Computed values

compound, space group, system, functional, remark, result
potassium diselenide (K2Se2), No. 189, -, r2SCAN+rVV10, -, volume per atom 33.8 A^3/atom
K2Mn3S4, No. 49, -, r2SCAN+rVV10, -, volume per atom 23.6 A^3/atom
Li2CeAs2, No. 164, -, hybrid DFT (HSE06), -, computed min. direct gap 1.61 eV
uranium borocarbide (UBC), No. 63, -, DFT-PBE, -, net spin moment 0.00 μ_B/atom
La2AlCrO6, No. 148, -, r2SCAN+U, -, net spin moment 0.00 μ_B/atom
LaAuSn, No. 186, no spin, DFT (r2SCAN), -, volumetric mass density 9.53 g cm⁻³; atomisation energy per atom 4.49 eV per atom; density of states at the Fermi level 0.11 per eV per atom
K2PtSb2, No. 63, -, DFT-PBE, -, computed band-gap energy 0.27 eV
Li2MgZrO4, No. 119, -, hybrid DFT (HSE06), -, computed min. direct gap 4.93 eV
Zn(IO3)(OH), No. 9, -, r2SCAN+D4, -, volume per atom 13.9 A^3/atom
Ca6GaSiN2, Fm-3m, -, DFT (r2SCAN), -, incompressibility 58 GPa
Fe2Hg3Se2, I4/mmm, -, DFT (r2SCAN), -, volumetric mass density 7.94 g cm⁻³; formation energy ΔE_cp relative to the most competing phases 30 meV atom⁻¹; atomisation energy per atom 2.46 eV per atom
Ba2Fe2O5, R-3m, -, DFT (r2SCAN), -, volumetric mass density 5.22 g cm⁻³; atomisation energy per atom 5.34 eV per atom
Cs5MnO4, No. 2, -, DFT (r2SCAN), -, volumetric mass density 4.94 g cm⁻³; atomisation energy per atom 3.24 eV per atom
CsIrF6, No. 119, -, DFT (r2SCAN), the magnetic order is undecided, net spin moment 0.00 μ_B/atom
In3SnTeBr3, No. 25, -, HSEsol, -, net spin moment 0.00 μ_B/atom
ScOsBe2B2, No. 65, -, DFT (r2SCAN), -, incompressibility 190 GPa